DFT results

At the HSE level, lithium adatom on free-standing single-layer 1T-HfS2 (remark: a shallow level, mostly set by the cell's size; depends on the cell's size; such values missed their lab check) shows a trap level E_t − E_v (1+/0) of 1.92 eV, a trap depth E_c − E_t (1+/0) of 0.27 eV and a position of the +1/0 defect transition level relative to E_vac of -5.14 eV.